First-principles data

W2Ir3Pt3 (P-6m2, no. 187) by MS0 (remark: doubtful: it includes the strain energy of another functional's geometry) -> formation energy -0.25 eV per atom
C5H2BrI2N (P21/c) by HSE06+D3(BJ) -> formation energy 0.08 eV per atom
LuZrN2 (P4/mmm) by LDA -> formation energy -2.20 eV per atom
Mn2Co2PtNi3 (C2/m, no. 12) by HSE06 (remark: not the ground state; doubtful: it includes the strain energy of another functional's geometry) -> formation energy -0.10 eV per atom